Calculated properties

| Formula | Symmetry | observed | Theory | Result |
|---|---|---|---|---|
| As2Te2O9 | Cc | - | r2SCAN | refractive indices for light polarised (at θ = 15° from z and φ = 0° from x) 1.919; refractive indices for light polarised (along b) 1.975; refractive indices for light polarised (at θ = 75° from z and φ = 180° from x) 2.076 |
| Zr<sub>5</sub>Sc<sub>2</sub>O<sub>13</sub> | R3 | - | r2SCAN | refractive indices for light polarised (across c) 2.211; refractive indices for light polarised (along c) 2.202 |
| HfP<sub>2</sub>Se<sub>6</sub> | R3 | - | r2SCAN | refractive indices for light polarised (across c) 2.863; refractive indices for light polarised (along c) 2.290 |
| ZnAlON | Pmc21 | - | r2SCAN | refractive indices for light polarised (along a) 2.048; refractive indices for light polarised (along b) 2.044; refractive indices for light polarised (along c) 2.056 |
| ScBiBa<sub>2</sub>O<sub>5</sub> | Cmc2<sub>1</sub> | - | r2SCAN | refractive indices for light polarised (along a) 2.263; refractive indices for light polarised (along b) 2.150; refractive indices for light polarised (along c) 2.071 |
| Ba3B6O11F2 | P21 | - | r2SCAN | refractive indices for light polarised (at θ = 36° from z and φ = 180° from x) 1.627; refractive indices for light polarised (at θ = 54° from z and φ = 0° from x) 1.675; refractive indices for light polarised (along b) 1.675 |
| SrScPO | Pmc21 | - | r2SCAN | refractive indices for light polarised (along a) 2.528; refractive indices for light polarised (along b) 2.215; refractive indices for light polarised (along c) 2.275 |
| WCa<sub>2</sub>SrO<sub>6</sub> | R3 | - | r2SCAN | refractive indices for light polarised (across c) 1.954; refractive indices for light polarised (along c) 1.924 |
| Li3AlGeO5 | Pna21 | - | r2SCAN | refractive indices for light polarised (along a) 1.657; refractive indices for light polarised (along b) 1.655; refractive indices for light polarised (along c) 1.678 |
| Zn<sub>2</sub>SiS<sub>4</sub> | I-42m | - | r2SCAN | refractive indices for light polarised (across c) 2.257; refractive indices for light polarised (along c) 2.277 |
| BeZnO<sub>2</sub> | I-42d | - | r2SCAN | refractive indices for light polarised (across c) 1.896; refractive indices for light polarised (along c) 1.877 |
| yttrium monoaluminate | Pmc2<sub>1</sub> | YAlO3 (Pnma): refractive index 1.95 (single crystal, at 370 nm, Ce-activated); YAlO3 (perovskite): refractive index 1.94 (emission peak 347 nm) | r2SCAN | refractive indices for light polarised (along a) 1.946; refractive indices for light polarised (along b) 1.899; refractive indices for light polarised (along c) 1.929 |